First-principles data

- CH3CH2CH2C adsorbed on the Ir (100) facet: RPBE//rev-vdW-DF2 (remark: the same calculation in rev-vdW-DF2 missed its lab check) energy of formation from CH4(g) and H2(g) 3.04 eV
- a-HfO2/a-Al2O3 interface with a nearby oxygen vacancy, 5.0 Å into the amorphous Al2O3 from interface 1, at a site bonded to 3 Al: r2SCAN meta-GGA (remark: one site in one model; includes a wider rearrangement of the stack; a lower state of another sort isn't counted; not converged with the cell's size; an unsure charge correction; a lower structure may be missing; the same calculation in HSE06 missed its lab check) +2/0 trap level above the valence band edge of amorphous HfO2 2.75 eV
- the reaction HF* → F* + H* on Rh(111) precovered with 11.9 F per nm², 1.01 nm² cell: r2SCAN+rVV10//rev-vdW-DF2 (remark: the same calculation in rev-vdW-DF2 missed its lab check on clean surfaces' barriers; an adsorbed state may be short-lived; the barrier may be too high, as the path starts above the reactants' lowest state; a lower path, on which other bonds change too, may exist; only an estimate, as no saddle converged; the slab's lower magnetic state isn't used) forward activation barrier from the adsorbed reactant 2.46 eV
- GaAs(100)-(2×2), ending in As dimers with one H each, band of the As-H stretch of AsH bonded to As and two Ga (4 modes per cell), 1.3 nm² cell: r2SCAN+rVV10 (remark: not checked against measurements) IR band intensity per simulation cell (electric field along the surface normal) 39 km/mol
- α-cristobalite SiO2(101) with 4.9 single silanols per nm², band of the antisymmetric deformation of CH3 bonded to O (4 modes per cell) at the reacting site after the step O-Hf(OMe)3* + H2O → O-Hf(OH)(OMe)2* + MeOH (earlier: Hf(OMe)4 monomer binds at O-H and loses OMe as MeOH), 1.6 nm² cell: r2SCAN+rVV10 (remark: not checked against measurements; the product may have lower forms) IR band intensity per simulation cell (electric field along the surface normal) 7.6 km/mol
- HCO on acac-precovered Mo(110) (2.3 acac/nm²), 1.75 nm² cell, acac: acetylacetonate: rev-vdW-DF2 (remark: this method missed its lab check on clean surfaces; the layer rearranges into a higher form than its reference, and a lower one may exist; the layer has a lower arrangement that the search missed; the clean surface's cell may differ in width) adsorption energy difference from the bare surface (positive if weaker) 0.37 eV
- [Sn(C2H3O2)2(H2O)2](aq), distorted seesaw, singlet, ligand bound by 2 carboxyl O; ligand, in any protonation state: acetate: ωB97M-V/SMD//B3LYP-D4 with no outer waters Sn-O(carboxyl) bond order (Wiberg) 0.44, lowest Sn–O(H2O) WBI 0.20, highest Wiberg bond index (WBI) between Sn and a coordinated water molecule 0.28
- SiO2 on the (001) surface of Si0.75Ge0.25 constrained in plane to the silicon lattice, Ge vacancy (charge -2; 6.3 Å into the Si0.75Ge0.25 from the interface; nearest its centre are Si at 1.3 Å, Si at 2.1 Å and Ge at 2.1 Å) in a stack: PBEsol on HSE06 geometries (remark: atoms' shifts narrowly missed their lab check; one small model of the interface; the alloy is an ordered stand-in) Si 2p ΔBE due to the defect (initial state, single atom, r = 1.3 Å from the defect centre) 0.41 eV, defect-induced ΔEB(Si 2p) (initial state, one atom 2.1 Å from the defect center, lower of 2 distinct values there) -0.75 eV, initial-state contribution to the defect-induced Si 2p binding-energy shift ΔEB of an individual atom 2.1 Å from the defect center (algebraically higher of 2 distinct shifts at that distance) -0.67 eV, Ge 2p ΔBE due to the defect (initial state, single atom, r = 2.1 Å from the defect centre) -0.86 eV, Si 2p ΔBE due to the defect (initial state, single atom, r = 3.4 Å from the defect centre) -0.55 eV, Si 2p ΔBE due to the defect (initial state, single atom, r = 3.5 Å from the defect centre) -0.59 eV
- amorphous Al2O3 with a surface fluorine density of 7.2 nm⁻², C atom (bonded to 2 H, C and Ga; one of 2 alike) of intact adsorbed GaEt3, coverage 0.90 per nm²: r2SCAN on r2SCAN+rVV10 geometries (remark: one small patch, and a learned potential made the glass; the surface is metastable, as it has a lower form; a bond of the surface opens) ground-state QTAIM charge of C -0.43 e, C Bader charge (core-hole state, incl. hole charge) -1.19 e, gain in QTAIM electron population of the adsorbate due to the core hole (exaggerates the charge transfer) 0.11, range of initial-state C 1s core-level shifts among like atoms (max − min) 0.30 eV
- gaseous Mo(CO), name: carbonylmolybdenum: ωB97M-V//ωB97X-D3(BJ) (remark: a ground state's spin is unsure; spin-contaminated) adiabatic electron affinity EA_ad 0.87 eV
- Si(001) with an overlayer of SiO2 (model 3), Si atom (bonded to 1 H at 1.48 Å and 3 Si at 2.34 to 2.35 Å; bonded to the added H; 5.0 Å into the Si from the interface) at a Si vacancy with added 4 H (charge 0; 3.4 Å into the Si from the interface) in a stack: PBEsol ΔSCF on HSE06 geometries (remark: atoms' shifts narrowly missed their lab check; one small model of the interface; the frozen core made Si's shifts 12% too large in test molecules) Si 2p CLS vs. the same atom with the defect absent -0.13 eV, initial-state term of ΔEB(Si 2p) relative to the same atom in the defect-free model -0.29 eV, core-hole screening contribution to the Si 2p shift with respect to the same atom in the absence of the defect 0.16 eV
- substrate-free Hf0.5Zr0.5O2 film 6 cation layers thick, cut parallel to the (101) plane of the tetragonal P42/nmc crystal, indexed on a 3.6 × 3.6 × 5.2 Å cell, Hf and Zr in alternate planes, 1×2 cell, bare, doped with 1 Si for Hf per 90 Å² cell, dopants in the outermost cation layer at the face with the lower vacuum level before doping: one-shot HSE06 on r2SCAN+rVV10 orbitals and geometries (remark: the same calculation in r2SCAN+rVV10 missed its lab check) segregation energy, E(Si at this site) − E(Si at slab center) -0.285 eV per Si
- short-circuited Ta(110)/Hf0.5Zr0.5O2(001)/Ta(110) capacitor with a polar Pca2_1 film, 8 cation planes thick, ordered alloy, bcc Ta strained to fit the film, abrupt single-domain model, polarization counted from cubic fluorite, polarized from bottom to top, with one O moved from the film's outermost layer into the electrode at the bottom interface, one per 79 Å², neutral cell: RPBE on r2SCAN+rVV10 geometries (remark: the same calculation in r2SCAN+rVV10 missed its lab check) E(O moved into electrode) − E(O on its original site) 1.13 eV
- antipolar orthorhombic (Pbca) HfO2 with Ho on 12.5% of the cation sites and compensating vacancies on 3.12% of the O sites, stress-free, one quasi-random Hf28Ho4O62 cell: r2SCAN+rVV10 mean Ho charge state from Bader partitioning, positive for electron loss 2.21 e, mean Hf charge state from Bader partitioning, positive for electron loss 2.72 e, mean O charge state from Bader partitioning, positive for electron loss -1.37 e
- fluorine substituting for oxygen in amorphous gallium zinc oxide with Ga:Zn = 1:1, at an O site originally bonded to Ga at 1.88 Å, Ga at 1.88 Å, Ga at 1.97 Å: HSE06 hybrid DFT (remark: a learned potential made the glass; not checked against measurements; one site in one model) Fermi level, counted upwards from the conduction band minimum, at which the ion takes two electrons and parts into a neutral O vacancy and a distant ion (charge +1) 0.01 eV
- Si(111) surface, reconstructed (2×2) with adatoms and rest atoms and initially bare, after adsorbing 7.8 HCl per square nanometre, removal of one surface atom as SiCl4(g), 1.53 nm² cell: HSE06//r2SCAN+rVV10 (remark: not checked against measurements; a rebuilt layer, which a real surface needn't reach; an upper bound) removal energy at the easiest site found, with any ligands taken from the surface 0.63 eV
- reaction Zr(MeCp)2* + H* → Zr(MeCp)* + MeCpH* on Al-terminated D023-ZrAl3(110), MeCpH: 1-methylcyclopentadiene: harmonic transition-state theory on optB88-vdW//rev-vdW-DF2 (remark: the same calculation in rev-vdW-DF2 missed its lab check on barriers; the saddle is only one stage's, and another may be higher; DFT didn't follow the whole path; an earlier saddle may be higher) log₁₀(k1/s⁻¹), forward step, per site with θ = 1 for each adsorbed reactant, T = 200 °C 4.5, log₁₀(k1/s⁻¹), forward step, per site with θ = 1 for each adsorbed reactant, T = 300 °C 6.0, log₁₀(k1/s⁻¹), forward step, per site with θ = 1 for each adsorbed reactant, T = 400 °C 7.0, log10 of the reverse reaction rate per site in s⁻¹ at unit coverages and 300 °C 6.0
- C_O-F complex near the a-SiO2/a-InGaZnO4 interface, 1.7 Å into the amorphous InGaZnO4 from interface 1: r2SCAN meta-GGA (remark: one site in one model; includes a wider rearrangement of the stack; an unsure charge correction; its depth differs with its charge; not checked against measurements) passivation energy with respect to molecular F2 for EF at midgap of amorphous InGaZnO4 (exothermic < 0) -2.17 eV, energy change on passivation from HF, evolving 1/2 H2, with the Fermi level at midgap of amorphous InGaZnO4 (exothermic < 0) 0.65 eV
- 2H-phase WS2 (P63/mmc) with 4.17% Zr-for-W substitution (dopant concentration 7.7×10²⁰ cm⁻³), bulk layered crystal, periodic array of neutral dopants, at the undoped r2SCAN+rVV10 lattice, no spin-orbit coupling: HSE06 on r2SCAN+rVV10 geometries (remark: not checked against measurements; the valence band edge is ill-defined) ΔE on doping of the lowest split VBM level -0.705 eV, spectral weight (SW) of the lowest of the levels split from the top of the valence band 15 %, dopant-induced energy shift of the second-lowest-lying state split from the valence-band edge 0.269 eV, spectral weight of the second-lowest sublevel of the split valence band edge 83 %
- the reaction Al(hfac)I2* → Al(hfac)I* + I* on Al/Cu-terminated η2-CuAl(001) (axes b < c < a), hfac: hexafluoroacetylacetonate: harmonic transition-state theory on r2SCAN+rVV10//rev-vdW-DF2 (remark: the same calculation in rev-vdW-DF2 missed its lab check on barriers) log10 of the forward rate constant in s⁻¹ at 200 °C 11.8, log10 of the forward rate constant in s⁻¹ at 300 °C 11.9, log10 of the forward rate constant in s⁻¹ at 400 °C 11.9, log10 of the reverse reaction rate per site in s⁻¹ at unit coverages and 300 °C 4.7, log10 of the fraction of gas-phase collisions with the surface that lead to reaction at 300 °C 0.0
- SiH2Cl2 adsorbed on Cu(100), with half a layer of Cl in fourfold hollows (c(2×2)), coverage 0.99 per nm², intact: r2SCAN+rVV10 closest nonbonded contact between adsorbate Si and surface Cl 3.64 Å, largest Si-Cl bond length change upon adsorption 0.002 Å, largest Si-H bond length change upon adsorption -0.001 Å
- amorphous In-Zn oxide (In:Zn = 2:1), O atom (bonded to 2 In and 2 Zn; 2.85 Å from the defect) at an O vacancy (charge +2; the missing O was bonded to 3 In and 1 Zn; nearest metals In at 2.3 Å, In at 2.3 Å, In at 2.6 Å, Zn at 2.7 Å and In at 3.3 Å): LAK on r2SCAN geometries (remark: such values missed their lab check; a learned potential made the glass; includes a lasting rearrangement of the glass) ¹⁷O quadrupole coupling C_Q (eQV_zz/h) -1.76 MHz
- orthorhombic (Pca2_1) ZrO2(001) ferroelectric capacitor with Ti-terminated TiN(111) electrodes at zero bias, 8 cation planes thick, rock-salt TiN strained to fit the film, abrupt single-domain model, polarization counted from cubic fluorite, with 1/2 O removed and 1/2 F added for each outermost cation at its top interface, polarized toward the top interface: r2SCAN+rVV10 (remark: not checked against measurements) out-of-plane polarization at the film center normalized to the bulk value 94 %
- amorphous Ga-Zn oxide (Ga:Zn = 5:1), O atom (bonded to 3 Ga; 2.64 Å from the defect) at an O vacancy holding one H (charge +1; as H on metal; the missing O was bonded to 3 Ga; nearest metals Ga at 1.7 Å, Ga at 1.8 Å, Ga at 2.6 Å, Ga at 3.3 Å and Ga at 3.4 Å): LAK on r2SCAN geometries (remark: such values missed their lab check; a learned potential made the glass; includes a lasting rearrangement of the glass) ¹⁷O quadrupole coupling C_Q (eQV_zz/h) 2.83 MHz
- β-Si3N4(0001) with 6.0 Cl and 6.0 NH per nm², band of the antisymmetric Si-N stretch of NH bonded to two Si (mixed with the bend of NH bonded to two Si; 9 modes per cell), 1.5 nm² cell: rev-vdW-DF2 (remark: such values missed their lab check in r2SCAN+rVV10) ω_harm (intensity-weighted mean) 942 cm⁻¹
- a-ZrO2/a-Al2O3 interface with a nearby oxygen vacancy, 0.1 Å into the amorphous Al2O3 from interface 1, at a site bonded to 2 Al + 1 Zr: HISS (remark: one site in one model; shallow levels aren't counted; includes a wider rearrangement of the stack; a lower structure may be missing) preferred charge state for a Fermi level at the valence band top of amorphous ZrO2 2 e, charge state of lowest formation energy at the conduction band minimum of amorphous ZrO2 -1 e
- gas-phase dissociative electron attachment e⁻ + BMe3(PMe3) → BMe2(PMe3) + CH3⁻: CCSD(T)//ωB97X-D3(BJ) (remark: not checked against measurements) reaction threshold energy from thermochemistry at 0 K 3.58 eV
- w-AlN, Y–vacancy complex (Y_Al–V_N), charge -2, spin 1/2, about Cs symmetry, nucleus: Al with 3 N at 1.93 to 1.99 Å, 2.84 Å from the atom with the most spin, mean of 2 alike: DD-PBE0 on HSE06 geometries (remark: the isotropic part lacks core polarization) ²⁷Al isotropic hyperfine coupling constant 303 MHz, ²⁷Al dipolar hyperfine coupling b (A∥ = a_iso + 2b) 16.2 MHz
- hexafluoroacetylacetone (enol) adsorbed on GaN(0001), with OH on three in four of the top Ga atoms and H2O on the rest, coverage 0.95 per nm², intact: HSE06-D3//r2SCAN+rVV10 (remark: not checked against measurements; the slab has an unscreened polarization field; the surface is metastable, as it has a lower form; at best metastable, as a reacted form is lower in r2SCAN+rVV10) energy of adsorption, negative when adsorption is favorable -0.66 eV
- gaseous W(C6H6)(CO)3, name: (benzene)tricarbonyltungsten: G0W0@ωB97X-D3(BJ)//ωB97X-D3(BJ) (remark: not checked against measurements) binding energy of occupied level 13, counted from the highest, with levels of like energy grouped 18.5 eV, binding energy of occupied level 14, counted from the highest, with levels of like energy grouped 20.7 eV, binding energy of occupied level 15, counted from the highest, with levels of like energy grouped 24.7 eV, binding energy of occupied level 16, counted from the highest, with levels of like energy grouped 27.5 eV, binding energy of occupied level 17, counted from the highest, with levels of like energy grouped 33.3 eV
- carbon interstitial (C_i) in the vicinity of the SiO2–4H-SiC(1-100) interface, 0.9 Å into the 4H-SiC from interface 1, bonded to 3 C at charge +2, bonded to 3 C + 1 Si at charge -2: r2SCAN meta-GGA (remark: one site in one model; includes a wider rearrangement of the stack; the defect moves or rebonds away from this site; the same calculation in HSE06 missed its lab check) Et − Ev (+2/+1), 4H-SiC 0.04 eV, Et − Ev (+1/0), 4H-SiC 1.23 eV, Et − Ev (0/-1), 4H-SiC 2.50 eV
- Ce-doped t-ZrO2 (P42/nmc, 12.5% Ce on cation sites), clamped to the polar phase's (001) plane at 0% biaxial strain, in its own lowest orientation, one quasi-random Zr28Ce4O64 cell: r2SCAN+rVV10 (remark: this method missed its lab check) energy difference from the polar Pca2_1 film, E − E_film(Pca2_1) 13.4 meV per formula unit